Calculated properties

conversion of singlet distorted octahedral [Hf(NH3)(OH)4(H2O)] to singlet trigonal bipyramidal [Hf(NH3)(OH)4] in aqueous solution, balanced by liquid water | ωB97M-V/SMD//B3LYP-D4 with no outer waters (remark: not checked against measurements) | standard Gibbs energy change at 25 °C 12.1 kJ/mol
aqueous conversion of [CeCl(H2O)7]³⁺ (square antiprismatic, singlet) to [CeCl(H2O)8]³⁺ (capped square antiprismatic, singlet), balanced by liquid water | ωB97M-V/SMD//B3LYP-D4 with 12 explicit outer waters and a learned potential's vibrations (remark: not checked against measurements; unsure by about 10 kJ/mol) | standard Gibbs energy change at 25 °C 0.0 kJ/mol
aqueous conversion of [Zn(HCO3)(OH)(H2O)3] (trigonal bipyramidal, singlet, ligand bound by 1 O, protonated at O) to [Zn(HCO3)(OH)(H2O)2] (tetrahedral, singlet, ligand bound by 1 O, protonated at O), balanced by liquid water; ligand, in any protonation state: carbonate | LC-ωPBE-D3(BJ)/SMD//B3LYP-D4 with no outer waters (remark: not checked against measurements) | standard Gibbs energy change at 25 °C -8.7 kJ/mol
aqueous conversion of [Co(C5H8NO2)(H2O)4]⁺ (octahedral, quartet, ligand bound by 1 amine N and 1 carboxyl O) to [Co(C5H8NO2)(H2O)3]⁺ (trigonal bipyramidal, quartet, ligand bound by 1 amine N and 1 carboxyl O), balanced by liquid water; ligand, in any protonation state: L-prolinate | LC-ωPBE-D3(BJ)/SMD//B3LYP-D4 with no outer waters (remark: not checked against measurements) | standard Gibbs energy change at 25 °C 11.4 kJ/mol
the aqueous conversion of [Cr(C2H6O7P2)(H2O)4]⁺ (octahedral, quartet, ligand bound by 2 phosphoryl O, protonated at alcohol O and phosphoryl O ×2) to [Cr(C2H6O7P2)(H2O)5]⁺ (octahedral, quartet, ligand bound by 1 phosphoryl O, protonated at alcohol O and phosphoryl O ×2), balanced by liquid water; ligand, in any protonation state: 1-hydroxyethane-1,1-diphosphonate | LC-ωPBE-D3(BJ)/SMD//B3LYP-D4 with no outer waters (remark: not checked against measurements) | standard Gibbs energy change at 25 °C 43.6 kJ/mol
aqueous conversion of [Zr(C2H4NO2)(OH)3(H2O)] (distorted octahedral, singlet, ligand bound by 1 amine N and 1 carboxyl O) to [Zr(C2H4NO2)(OH)3(H2O)2] (capped octahedral, singlet, ligand bound by 1 amine N and 1 carboxyl O), balanced by liquid water; ligand, in any protonation state: glycinate | LC-ωPBE-D3(BJ)/SMD//B3LYP-D4 with no outer waters (remark: not checked against measurements) | standard Gibbs energy change at 25 °C 18.8 kJ/mol
aqueous conversion of [Mn(C3H2O4)(H2O)4] (octahedral, sextet, ligand bound by 2 carboxyl O) to [Mn(C3H2O4)(H2O)3] (trigonal bipyramidal, sextet, ligand bound by 2 carboxyl O), balanced by liquid water; ligand, in any protonation state: malonate | PBE0-D3(BJ)/SMD//B3LYP-D4 with no outer waters (remark: not checked against measurements) | standard Gibbs energy change at 25 °C 4.2 kJ/mol
aqueous conversion of [Sb(C4H4O6)(OH)(H2O)] (seesaw, singlet, ligand bound by 1 alcohol O and 1 carboxyl O, protonated at alcohol O and carboxyl O) to [Sb(C4H3O6)(H2O)] (seesaw, singlet, ligand bound by 2 alcohol O and 1 carboxyl O, protonated at carboxyl O), balanced by liquid water; ligand, in any protonation state: L-tartrate | ωB97M-V/SMD//B3LYP-D4 with no outer waters (remark: not checked against measurements) | standard Gibbs energy change at 25 °C 7.8 kJ/mol
the aqueous conversion of [VOF(OH)(H2O)3]⁺ (distorted octahedral, singlet) to [VOF(OH)(H2O)2]⁺ (trigonal bipyramidal, singlet), balanced by liquid water | r2SCAN-D4/SMD//B3LYP-D4 with no outer waters (remark: not checked against measurements) | standard Gibbs energy change at 25 °C 15.5 kJ/mol
aqueous conversion of [Cu(NH2OH)(H2O)5]²⁺ (octahedral, doublet, ligand bound by 1 amine N, protonated at O on N) to [Cu(NH2OH)(H2O)4]²⁺ (square pyramidal, doublet, ligand bound by 1 amine N, protonated at O on N), balanced by liquid water; ligand, in any protonation state: hydroxylamine | ωB97M-V/SMD//B3LYP-D4 with no outer waters (remark: not checked against measurements) | standard Gibbs energy change at 25 °C 7.2 kJ/mol
the aqueous conversion of [Al(C5H7O2)(OH)(H2O)3]⁺ (octahedral, singlet, ligand bound by 2 carbonyl O) to [Al(C5H7O2)(OH)(H2O)2]⁺ (trigonal bipyramidal, singlet, ligand bound by 2 carbonyl O), balanced by liquid water; ligand, in any protonation state: acetylacetonate | PBE0-D3(BJ)/SMD//B3LYP-D4 with no outer waters (remark: not checked against measurements) | standard Gibbs energy change at 25 °C 6.7 kJ/mol
aqueous conversion of [Cu(NO3)2(H2O)2]⁻ (tetrahedral, singlet, ligand bound by 2 O) to [Cu(NO3)2]⁻ (linear, singlet, ligand bound by 2 O), balanced by liquid water; ligand, in any protonation state: nitrate | PBE0-D3(BJ)/SMD//B3LYP-D4 with no outer waters (remark: not checked against measurements) | standard Gibbs energy change at 25 °C -13.1 kJ/mol
aqueous conversion of [Cu(C3H4N2)(OH)] (linear, singlet, ligand bound by 1 ring N, protonated at ring N) to [Cu(C3H3N2)(H2O)2] (T-shaped, singlet, ligand bound by 1 ring N), balanced by liquid water; ligand, in any protonation state: imidazole | r2SCAN-D4/SMD//B3LYP-D4 with no outer waters (remark: not checked against measurements) | standard Gibbs energy change at 25 °C 38.8 kJ/mol
aqueous conversion of [In(C2H3O3)(H2O)4]²⁺ (octahedral, singlet, ligand bound by 1 alcohol OH and 1 carboxyl O, protonated at coordinated alcohol O) to [In(C2H3O3)(H2O)5]²⁺ (pentagonal bipyramidal, singlet, ligand bound by 2 carboxyl O, protonated at alcohol O), balanced by liquid water; ligand, in any protonation state: glycolate | LC-ωPBE-D3(BJ)/SMD//B3LYP-D4 with no outer waters (remark: not checked against measurements) | standard Gibbs energy change at 25 °C 9.0 kJ/mol
aqueous conversion of [Ce(C2H4NO2)(H2O)7]²⁺ (tricapped trigonal prismatic, doublet, ligand bound by 2 carboxyl O) to [Ce(C2H4NO2)(H2O)6]²⁺ (dodecahedral, doublet, ligand bound by 1 amine N and 1 carboxyl O), balanced by liquid water; ligand, in any protonation state: glycinate | PBE0-D3(BJ)/SMD//B3LYP-D4 with no outer waters (remark: not checked against measurements) | standard Gibbs energy change at 25 °C -13.2 kJ/mol
conversion of singlet distorted octahedral [MoO2F2(H2O)2] to singlet trigonal bipyramidal [MoO2F2(H2O)] in aqueous solution, balanced by liquid water | ωB97M-V/SMD//B3LYP-D4 with no outer waters (remark: not checked against measurements) | standard Gibbs energy change at 25 °C 14.9 kJ/mol
the aqueous conversion of [Sn(C2H6O7P2)(H2O)3] (roughly square pyramidal, singlet, ligand bound by 2 phosphoryl O, protonated at alcohol O and phosphoryl O ×2) to [Sn(C2H6O7P2)(H2O)2] (seesaw, singlet, ligand bound by 2 phosphoryl O, protonated at alcohol O and phosphoryl O ×2), balanced by liquid water; ligand, in any protonation state: 1-hydroxyethane-1,1-diphosphonate | ωB97M-V/SMD//B3LYP-D4 with no outer waters (remark: not checked against measurements) | standard Gibbs energy change at 25 °C -7.2 kJ/mol
aqueous conversion of [In(C2H6O2)(H2O)5]³⁺ (octahedral, singlet, ligand bound by 1 alcohol OH, protonated at alcohol O and coordinated alcohol O) to [In(C2H6O2)(H2O)7]³⁺ (square antiprismatic, singlet, ligand bound by 1 alcohol OH, protonated at alcohol O and coordinated alcohol O), balanced by liquid water; ligand, in any protonation state: ethylene glycol | ωB97M-V/SMD//B3LYP-D4 with no outer waters (remark: not checked against measurements) | standard Gibbs energy change at 25 °C 24.8 kJ/mol
the aqueous conversion of [Ni(NO3)3(H2O)3]⁻ (octahedral, triplet, ligand bound by 3 O) to [Ni(NO3)3(H2O)]⁻ (octahedral, triplet, ligand bound by 5 O), balanced by liquid water; ligand, in any protonation state: nitrate | r2SCAN-D4/SMD//B3LYP-D4 with no outer waters (remark: not checked against measurements) | standard Gibbs energy change at 25 °C 7.0 kJ/mol
aqueous conversion of [Hf(CH4N2O)(OH)4(H2O)] (octahedral, singlet, ligand bound by 1 carbonyl O) to [Hf(CH4N2O)(OH)4] (trigonal bipyramidal, singlet, ligand bound by 1 carbonyl O), balanced by liquid water; ligand, in any protonation state: urea | LC-ωPBE-D3(BJ)/SMD//B3LYP-D4 with no outer waters (remark: not checked against measurements) | standard Gibbs energy change at 25 °C 7.1 kJ/mol
aqueous conversion of [CuBr(H2O)4]⁺ (square pyramidal, doublet) to [CuBr(H2O)5]⁺ (octahedral, doublet), balanced by liquid water | PBE0-D3(BJ)/SMD//B3LYP-D4 with no outer waters (remark: not checked against measurements) | standard Gibbs energy change at 25 °C 7.8 kJ/mol
the aqueous conversion of [CoF2(H2O)4] (octahedral, quartet) to [CoF2(H2O)2] (tetrahedral, quartet), balanced by liquid water | r2SCAN-D4/SMD//B3LYP-D4 with no outer waters (remark: not checked against measurements) | standard Gibbs energy change at 25 °C 6.3 kJ/mol
aqueous conversion of [Zn(C6H5O7)(OH)(H2O)]²⁻ (distorted trigonal bipyramidal, singlet, ligand bound by 1 alcohol OH and 2 carboxyl O, protonated at coordinated alcohol O) to [Zn(C6H5O7)(OH)]²⁻ (tetrahedral, singlet, ligand bound by 1 alcohol OH and 2 carboxyl O, protonated at coordinated alcohol O), balanced by liquid water; ligand, in any protonation state: citrate | PBE0-D3(BJ)/SMD//B3LYP-D4 with no outer waters (remark: not checked against measurements) | standard Gibbs energy change at 25 °C -6.0 kJ/mol
aqueous conversion of [Hf(OH)2(H2O)6]²⁺ (dodecahedral, singlet) to [Hf(OH)2(H2O)4]²⁺ (octahedral, singlet), balanced by liquid water | PBE0-D3(BJ)/SMD//B3LYP-D4 with no outer waters (remark: not checked against measurements) | standard Gibbs energy change at 25 °C -18.9 kJ/mol